Task: estimate the DFT (r2SCAN) result for LaTiNi2Ge2(11-20) [P-3m1] (6.1 Å slab).
Answer: γ_surf 1.72 J/m2